Calculated properties

La₃ScO₆ (R3) by GGA-PBE (remark: doubtful) => harmonic mean of the directional hole effective masses 2.684 m₀
Sn2S3Se (P3m1) by PBE+D3(BJ) => harmonic mean of the directional hole effective masses 0.568 m₀
Ge3Si3N8 (C2), -1.2% biaxial strain in the (010) plane by GGA-PBE (remark: doubtful) => harmonic mean of the directional hole effective masses 1.394 m₀
BaCaZr₂O₆ (P4/mmm), lattice parameters set to BaSrZr₂O₆ values by r2SCAN meta-GGA (remark: doubtful) => harmonic mean of the directional hole effective masses 1.315 m₀
Cd₄HfSnO₈ (P2/m), under 5 GPa pressure by GGA-PBEsol (remark: doubtful) => harmonic mean of the directional hole effective masses 1.743 m₀
Cs₂O₆BrCl (Cm) by GGA-PBE => harmonic mean of the directional hole effective masses 2.748 m₀
high quartz (SiO₂), ε_biax = -0.75% in the (101̄0) plane by SCAN (remark: doubtful) => harmonic mean of the directional hole effective masses 2.434 m₀
Na₂Zn₂O₃ (P2₁/c), ε_biax = -3.6% in the (100) plane by mBJ => harmonic mean of the directional hole effective masses 1.293 m₀
AgSbS₂ (R3m) by r2SCAN meta-GGA => harmonic mean of the directional hole effective masses 0.284 m₀
Mg6ZnO7 (R-3m), +2% uniaxial strain along [11-20] by GGA-PBEsol => harmonic mean of the directional hole effective masses 1.636 m₀, E_strain 3.217 meV per atom, σ_uniaxial (tensile > 0) 5.380 GPa
SnSb₂O₆ (R3) by r2SCAN+rVV10 => harmonic mean of the directional hole effective masses 2.477 m₀
KLaHfTiO₆ (F4̄3m), under 6 GPa pressure by GGA-PBEsol (remark: doubtful) => harmonic mean of the directional hole effective masses 1.251 m₀